DFT results

isolated neutral V–Os diatomic system, lowest state found, head-on (180° c.m. scattering), c.m. energies
functional: scalar-relativistic Hartree-Fock
remark: not checked against measurements
classical turning point at 300 eV: 0.845 Å
classical turning point at 1000 eV: 0.634 Å
classical turning point at 3000 eV: 0.4546 Å

N/Al(110) with 2.2 N atoms nm⁻² adsorbed on the originally clean surface, 0.90 nm² surface cell
functional: r2SCAN+rVV10
remark: a rebuilt layer, which a real surface needn't reach; from a provisional projection
bond-averaged N–Al ICOHP for added N with 4-fold Al coordination and at least one bonded Al more than 0.6 Å above it: -5.11 eV
N–Al bond order ⟨ICOBI⟩ for added N with 4-fold Al coordination and at least one bonded Al more than 0.6 Å above it: 0.58

amorphous oxide with a metal composition of In:Ga:Zn = 1:3:2, Ga atom (bonded to 4 O at 1.84 to 1.87 Å), melt-quench model no. 7, without defects
functional: r²SCAN
remark: such values missed their lab check; a learned potential made the glass
⁷¹Ga quadrupole coupling C_Q (eQV_zz/h): -7.9 MHz
asymmetry ηQ of the quadrupole coupling tensor: 0.83

W(110) (clean surface), trimethylaluminium adsorbed on a full inhibitor layer of (dimethylamino)trimethylsilane (bound by SiMe3(NMe2) → SiC5H14N* + ½ H2; 2.0 per nm²), 1.48 nm² periodic slab, gas held at 10 Pa
functional: transition-state theory on r2SCAN+rVV10
remark: not checked against measurements; with estimated vibrations
log10 θeq of the intact molecule at 250 °C, neglecting reactions: -7.5

perovskite-type SrTiO3, zero-stress I4/mcm structure, apc ≤ bpc ≤ cpc, single domain, fixed strain, T = 0 K
functional: LDA
remark: the same calculation in r2SCAN+rVV10 missed its lab check; functionals disagree on whether it's polar; the soft mode is very sensitive to the pseudopotentials; omits the quantum motion that keeps real SrTiO3 non-polar
isotropic average of the static dielectric tensor: 650
a-axis static dielectric constant: 730
static relative permittivity along the b axis: 730
εc(0): 500

amorphous Ga-Zn oxide (Ga:Zn = 1:1), Zn atom (neighbours O at 1.93, 1.95, 1.98 and 2.11 Å; H at 2.21 Å; nearest metal Ga at 2.98 Å; 2.21 Å from the defect) at interstitial H (charge 0; as H on metal; nearest metals Zn at 1.8 Å, Zn at 1.9 Å, Zn at 2.2 Å, Zn at 2.6 Å and Zn at 2.8 Å)
functional: HSE06 on r2SCAN geometries
remark: a learned potential made the glass; the structure isn't a minimum in HSE06; this form is never the stable one in HSE06
site-projected s spin magnetisation (PAW sphere): -0.005 electrons
spin-up minus spin-down p occupancy of the atom's PAW sphere: -0.004 electrons
d-projected spin population within the atomic PAW sphere: 0.012 electrons

interstitial H near the Si(001)/Al2O3 interface, 7.9 Å into the Si from interface 2, the lower (001) face of Si against Al2O3, bonded to 2 Si at charge +1, bonded to 1 Si at charge -1
functional: TASK
remark: one site in one model; a metastable level in HSE06; the same calculation in HSE06 missed its lab check
Et − Ev (+1/0), Si: 0.60 eV
Et − Ev (0/-1), Si: 0.61 eV

cassiterite (tin dioxide), silicon substituting for tin, charge +1, spin 1/2, about C2v symmetry, nucleus: Si with 5 O at 1.74 to 1.82 Å, part of the defect, 2.13 Å from the atom with the most spin
functional: HSE06
integrated spin magnetization in the atom's Voronoi volume: -0.009 electrons
l = 0 projected spin population in the atom's PAW sphere: -0.001 electrons
site-projected net spin of p character (PAW sphere): -0.003 electrons
d-orbital spin population in the atom's PAW sphere: -0.002 electrons